{"compound": "Sn3Zr3N8", "space_group": "#166", "method": "DFT (PBE)", "atomic volume [A^3/atom]": 13.6}
{"compound": "ordered Mg0.25Zn0.75O", "space_group": "#156", "method": "DFT (PBE)", "ΔH_f [eV/atom]": -1.75}
{"compound": "PbSiN2", "space_group": "P3m1", "system": "+1% biaxial strain in the (0001) plane", "method": "PBE+rVV10L", "m_h* (harmonic average over directions) [m_e]": 0.449}
{"compound": "BiInS2Te", "space_group": "Imm2", "system": "at 4 GPa", "method": "PET-OMAD-S (machine-learned potential)", "atomic volume [A^3/atom]": 25.2}
{"compound": "Cs2FI", "space_group": "#166", "method": "DFT (PBE)", "atomic volume [A^3/atom]": 41.9}
{"compound": "ordered SnSe0.5Te0.5", "system": "2D sheet, +3% in-plane biaxial strain", "method": "r2SCAN meta-GGA", "⟨d_NN⟩ [Å]": 2.783, "z_max − z_min of the atomic positions [Å]": 3.054, "shortest center-to-vertex distance in the Sn coordination polyhedron [Å]": 2.670, "first-shell Sn bond distance (max.) [Å]": 3.477}
{"compound": "chalcopyrite MgSiN2", "space_group": "I-42d", "method": "SevenNet-l3i5 (machine-learned potential)", "atomic volume [A^3/atom]": 10.8}
{"compound": "MoTaCN", "space_group": "#160", "method": "PET-MAD-S 1.6 (machine-learned potential)", "ΔH_f [eV/atom]": -0.60}
{"compound": "NiAs-type MnTe", "system": "ε_biax = -1% in the (0001) plane", "method": "PBE+rVV10L", "mean Fermi velocity ⟨v_F⟩ [10⁵ m/s]": 3.043, "maximum local spin moment [μ_B]": 3.919, "measured": "unstrained MnTe (NiAs type, P63/mmc): ordered moment 5 μB (for Mn)"}
{"compound": "InPdAu", "space_group": "#194", "system": "lattice fixed to that of AuCuIn", "method": "LDA (VWN)", "calculated band-gap energy [eV]": 0.00}
{"compound": "SnZrS2Se2", "system": "2D sheet, +1% in-plane biaxial strain", "method": "RPBE", "remark": "doubtful: the gap is so narrow that the bands may be crossed or inverted", "calculated smallest valence-to-conduction band gap at the same k-point [eV]": 0.823}
{"compound": "RuRh2CoAl4", "space_group": "P4mm", "system": "-2.25% biaxial strain in the (001) plane", "method": "WC", "electronic DOS in a window of about ±0.2 eV centered on the Fermi energy [states/eV per atom]": 0.282}
{"compound": "CoNi3Cu8", "space_group": "Pm-3m", "method": "DFT (PBEsol)", "net magnetization [μB per atom]": 0.13}
{"compound": "GaB3N3As", "space_group": "Cm", "system": "at 2 GPa", "method": "rev-vdW-DF2", "first-shell N bond distance (max.) [Å]": 1.579, "volume change [%]": -4.578}
{"compound": "SiO2", "space_group": "P6222", "system": "-1.2% biaxial strain in the (10-10) plane", "method": "WC", "remark": "doubtful", "m_h* (harmonic average over directions) [m_e]": 2.801}
{"compound": "InI", "system": "2D sheet", "method": "HSE06@PBE", "CBM depth below vacuum [eV]": 2.56}
{"compound": "GeSi2O6", "space_group": "#21", "system": "ε_biax = -0.75% in the (001) plane", "method": "DFT-LDA", "atomic volume [A^3/atom]": 14.0}
{"compound": "TaSbSe5", "space_group": "#65", "system": "at a pressure of 20 GPa", "method": "DFT (PBE)", "calculated band-gap energy [eV]": 0.00}
{"compound": "CsH2SbO4", "space_group": "#4", "method": "DFT (PBE)", "remark": "doubtful", "m_h* (harmonic average over directions) [m_e]": 8.175}
{"compound": "NbSSe", "space_group": "P-3m1", "method": "r2SCAN meta-GGA", "electronic DOS in a window of about ±0.2 eV centered on the Fermi energy [states/eV per atom]": 0.852}
{"compound": "Fe2Co2Ni", "space_group": "R3m", "system": "-1.5% uniaxial strain along [11-20]", "method": "DFT (PBEsol)", "remark": "doubtful", "electronic DOS in a window of about ±0.2 eV centered on the Fermi energy [states/eV per atom]": 1.115}
{"compound": "CoCaP2O7", "space_group": "#2", "method": "r2SCAN meta-GGA", "net magnetization [μB per atom]": 0.00}
{"compound": "LiBSe2", "space_group": "#156", "method": "SevenNet-l3i5 (machine-learned potential)", "elastic tensor component C44 [GPa]": 9.11, "Poisson's ratio from the Hill-averaged bulk and shear moduli": 0.377, "aggregate compressional wave velocity V_P [km/s]": 4.053, "aggregate shear-wave velocity V_S [km/s]": 1.802, "θ_D from elastic constants [K]": 230.2}
{"compound": "Ag3Au3Sn2", "space_group": "Pm", "method": "DFT-LDA", "atomic volume [A^3/atom]": 18.0}